DFT results

triclinic BiTe2Br4 in P-1
functional: r2SCAN+rVV10
heat of formation: -0.53 eV atom⁻¹

SrP2N4 in P6322
functional: PBE
heat of formation: -0.78 eV atom⁻¹

V3NF5 in Pmn21
functional: r2SCAN
heat of formation: -2.69 eV atom⁻¹

monoclinic Co2MnF6 in Cm
functional: r2SCAN+U
heat of formation: -2.53 eV atom⁻¹